Computed values

HSE06 run on Hg2SnGeAs2P2 (C2, monoclinic) (remark: doubtful: it includes the strain energy of another functional's geometry) finished: energy of mixing ΔE_mix (reference states: Hg2SnGeAs4 and Hg2SnGeP4, both in space group I-4) = 8.834 meV atom⁻¹